First-principles data

The calcium–germanium complex (Ca_{Al}–Ge_{Al}) in wurtzite AlN (P6₃mc) (charge +1, spin 1/2, about C1 symmetry, nucleus: Ca with 5 N at 2.17 to 2.90 Å, part of the defect, 2.21 Å from the atom with the most spin) was studied in DD-PBE0 on HSE06 geometries (remark: the isotropic part lacks core polarization), where its a_iso for calcium-43 equals -19.1 MHz and its anisotropic ⁴³Ca hyperfine constant b (A∥ = a + 2b) equals -8.31 MHz.